{"compound": "isolated neutral Ne–Pd diatomic system", "system": "lowest state identified, negative values mean the palladium end is negative", "method": "scalar-relativistic r2SCAN", "dipole at 0.2 Å internuclear separation [D]": -1.62, "dipole at 0.25 Å internuclear separation [D]": -3.09, "dipole at 0.3 Å internuclear separation [D]": -2.99, "dipole at 0.35 Å internuclear separation [D]": -2.68, "dipole at 0.4 Å internuclear separation [D]": -2.75, "dipole at 0.45 Å internuclear separation [D]": -0.17}
{"compound": "isolated neutral Mg–Pt diatomic system", "system": "lowest state identified, negative values mean the platinum end is negative", "method": "scalar-relativistic r2SCAN", "dipole at 1.2 Å internuclear separation [D]": -0.56, "dipole at 1.3 Å internuclear separation [D]": -0.63, "dipole at 1.4 Å internuclear separation [D]": -1.34, "dipole at 1.5 Å internuclear separation [D]": -2.20, "dipole at 1.6 Å internuclear separation [D]": -2.75, "dipole at 1.8 Å internuclear separation [D]": -3.38}
{"compound": "gaseous [AlH2F]2", "method": "PBE0-D3(BJ)", "dipole moment [D]": 0.01, "ε_HOMO [eV]": -8.61, "calculated HOMO–LUMO gap [eV]": 7.74, "E_ZPE [kJ mol⁻¹]": 90.9, "molar entropy under standard conditions of pressure, 298 K [J/(mol K)]": 308, "harmonic wavenumber of the most intense infrared absorption [cm-1]": 722}
{"compound": "isolated neutral Ne–Y diatomic system", "system": "lowest state identified, negative values mean the yttrium end is negative", "method": "scalar-relativistic r2SCAN", "dipole at 0.2 Å internuclear separation [D]": 0.07, "dipole at 0.25 Å internuclear separation [D]": 0.39, "dipole at 0.3 Å internuclear separation [D]": 2.74, "dipole at 0.35 Å internuclear separation [D]": 3.15, "dipole at 0.4 Å internuclear separation [D]": 3.43, "dipole at 0.45 Å internuclear separation [D]": 3.52}
{"compound": "isolated neutral Br–Ta diatomic system", "system": "lowest state identified, negative values mean the tantalum end is negative", "method": "scalar-relativistic r2SCAN", "dipole at 0.8 Å internuclear separation [D]": -3.31, "dipole at 0.9 Å internuclear separation [D]": -2.61, "dipole at 1 Å internuclear separation [D]": -1.94, "dipole at 1.1 Å internuclear separation [D]": -1.46, "dipole at 1.2 Å internuclear separation [D]": -1.52, "dipole at 1.3 Å internuclear separation [D]": -0.51}
{"compound": "isolated neutral Li–Zr diatomic system", "system": "lowest state identified, negative values mean the zirconium end is negative", "method": "scalar-relativistic r2SCAN", "dipole at 0.8 Å internuclear separation [D]": 2.95, "dipole at 0.9 Å internuclear separation [D]": 2.97, "dipole at 1 Å internuclear separation [D]": 2.78, "dipole at 1.1 Å internuclear separation [D]": 2.42, "dipole at 1.2 Å internuclear separation [D]": 2.00, "dipole at 1.3 Å internuclear separation [D]": 1.54}
{"compound": "an isolated pair of neutral I and Ba atoms", "system": "lowest electronic state found, positive if the Ba end is positive", "method": "scalar-relativistic r2SCAN", "dipole at 0.35 Å internuclear separation [D]": -0.47, "dipole at 0.4 Å internuclear separation [D]": 0.65, "dipole at 0.45 Å internuclear separation [D]": 0.92, "dipole at 0.5 Å internuclear separation [D]": -0.11, "dipole at 0.6 Å internuclear separation [D]": 0.80, "dipole at 0.7 Å internuclear separation [D]": -0.18}
{"compound": "isolated neutral Xe–Ir diatomic system", "system": "lowest state identified, negative values mean the iridium end is negative", "method": "scalar-relativistic r2SCAN", "dipole at 2.6 Å internuclear separation [D]": -2.69, "dipole at 2.8 Å internuclear separation [D]": -2.33}
{"compound": "gaseous SbCl2(NH2)", "method": "PBE0-D3(BJ)", "dipole moment [D]": 2.68, "ε_HOMO [eV]": -8.15, "calculated HOMO–LUMO gap [eV]": 6.43, "E_ZPE [kJ mol⁻¹]": 72.5, "molar entropy under standard conditions of pressure, 298 K [J/(mol K)]": 355, "harmonic wavenumber of the most intense infrared absorption [cm-1]": 520}
{"compound": "gaseous In(O2CH)3", "system": "name: tris(formato)indium", "method": "ωB97M-V without VV10//ωB97X-D3(BJ)", "dipole moment [D]": 0.00}
{"compound": "isolated neutral P–Sb diatomic system", "system": "lowest state identified, negative values mean the antimony end is negative", "method": "scalar-relativistic r2SCAN", "remark": "the basis may hold a barely bound electron too tightly", "dipole at 0.4 Å internuclear separation [D]": -1.92}
{"compound": "gaseous P(OMe)3", "method": "PBE0-D3(BJ)", "dipole moment [D]": 1.55, "ε_HOMO [eV]": -6.97, "calculated HOMO–LUMO gap [eV]": 6.83, "E_ZPE [kJ mol⁻¹]": 338.4, "molar entropy under standard conditions of pressure, 298 K [J/(mol K)]": 412, "harmonic wavenumber of the most intense infrared absorption [cm-1]": 1081}
{"compound": "gaseous SiEtF3", "method": "PBE0-D3(BJ)", "dipole moment [D]": 2.58, "ε_HOMO [eV]": -9.52, "calculated HOMO–LUMO gap [eV]": 9.19, "E_ZPE [kJ mol⁻¹]": 197.6, "molar entropy under standard conditions of pressure, 298 K [J/(mol K)]": 353, "harmonic wavenumber of the most intense infrared absorption [cm-1]": 883}
{"compound": "gaseous Si(NH2)4", "method": "PBE0-D3(BJ)", "dipole moment [D]": 0.00, "ε_HOMO [eV]": -6.82, "calculated HOMO–LUMO gap [eV]": 6.48, "E_ZPE [kJ mol⁻¹]": 280.7, "molar entropy under standard conditions of pressure, 298 K [J/(mol K)]": 337, "harmonic wavenumber of the most intense infrared absorption [cm-1]": 434}
{"compound": "gaseous CBr", "system": "name: bromomethylidyne radical", "method": "ωB97M-V without VV10//ωB97X-D3(BJ)", "dipole moment [D]": 1.54}
{"compound": "isolated neutral Ga–Hf diatomic system", "system": "lowest state identified, negative values mean the hafnium end is negative", "method": "scalar-relativistic r2SCAN", "dipole at 0.8 Å internuclear separation [D]": 4.82, "dipole at 0.9 Å internuclear separation [D]": 4.83, "dipole at 1 Å internuclear separation [D]": 5.64, "dipole at 1.1 Å internuclear separation [D]": 5.55, "dipole at 1.2 Å internuclear separation [D]": 5.38, "dipole at 1.3 Å internuclear separation [D]": 2.87}
{"compound": "an isolated pair of neutral C and Cl atoms", "system": "lowest electronic state found, positive if the Cl end is positive", "method": "scalar-relativistic r2SCAN", "dipole at 0.1 Å internuclear separation [D]": 3.34, "dipole at 0.125 Å internuclear separation [D]": 3.26, "dipole at 0.15 Å internuclear separation [D]": 3.16, "dipole at 0.2 Å internuclear separation [D]": 3.07, "dipole at 0.25 Å internuclear separation [D]": -4.26, "dipole at 0.3 Å internuclear separation [D]": -4.20}
{"compound": "gaseous TiI", "method": "PBE0-D3(BJ)", "dipole moment [D]": 4.57, "ε_HOMO [eV]": -5.24, "calculated HOMO–LUMO gap [eV]": 2.99, "E_ZPE [kJ mol⁻¹]": 1.5, "molar entropy under standard conditions of pressure, 298 K [J/(mol K)]": 270, "harmonic wavenumber of the most intense infrared absorption [cm-1]": 254}
{"compound": "gaseous RuH(OC6H5)(C6H6)", "method": "ωB97X-D3(BJ)", "dipole moment [D]": 5.20}
{"compound": "isolated neutral Mg–Zn diatomic system", "system": "lowest state identified, negative values mean the zinc end is negative", "method": "scalar-relativistic r2SCAN", "dipole at 0.5 Å internuclear separation [D]": 1.08, "dipole at 0.6 Å internuclear separation [D]": 1.66, "dipole at 0.7 Å internuclear separation [D]": 0.23, "dipole at 0.8 Å internuclear separation [D]": -1.09, "dipole at 0.9 Å internuclear separation [D]": -1.82, "dipole at 1 Å internuclear separation [D]": -2.01}
{"compound": "gaseous BeBr2", "method": "PBE0-D3(BJ)", "dipole moment [D]": 0.00, "ε_HOMO [eV]": -8.83, "calculated HOMO–LUMO gap [eV]": 8.04, "E_ZPE [kJ mol⁻¹]": 9.9, "molar entropy under standard conditions of pressure, 298 K [J/(mol K)]": 275, "harmonic wavenumber of the most intense infrared absorption [cm-1]": 1006}
{"compound": "gaseous WO(HCOO)Cl3", "method": "ωB97X-D3(BJ)", "dipole moment [D]": 1.74}
{"compound": "isolated neutral N–Tl diatomic system", "system": "lowest state identified, negative values mean the thallium end is negative", "method": "scalar-relativistic r2SCAN", "dipole at 0.2 Å internuclear separation [D]": 0.46, "dipole at 0.25 Å internuclear separation [D]": 1.47, "dipole at 0.3 Å internuclear separation [D]": 1.09, "dipole at 0.35 Å internuclear separation [D]": 0.23, "dipole at 0.4 Å internuclear separation [D]": -0.86, "dipole at 0.45 Å internuclear separation [D]": -2.03}
{"compound": "an isolated pair of neutral C and Nb atoms", "system": "lowest electronic state found, positive if the Nb end is positive", "method": "scalar-relativistic r2SCAN", "dipole at 0.4 Å internuclear separation [D]": 0.36, "dipole at 0.45 Å internuclear separation [D]": 0.10, "dipole at 0.5 Å internuclear separation [D]": -0.19, "dipole at 0.6 Å internuclear separation [D]": -0.55, "dipole at 0.7 Å internuclear separation [D]": -0.37, "dipole at 0.8 Å internuclear separation [D]": 1.49}